DFT results

V_N defect in the interface region of a-Al$_2$O$_3$ on a-Si$_3$N$_4$, site in the amorphous Si$_3$N$_4$ film, 4.1 Å off interface 2, CN = 2 (Si) / HSE (remark: one site in one model; a metastable level; the glass itself may hold the carrier; its rebonding leaves an atom further out short of a bond; not converged with the cell's size; this method missed its lab check) / vertical level above valence band of amorphous Si3N4 (charge +3 to +2): 2.48 eV / relaxation energy after the vertical transition (charge +3 to +2): 1.89 eV / mass-weighted displacement ΔQ between the charge states (+3/+2): 3.6 amu^½ Å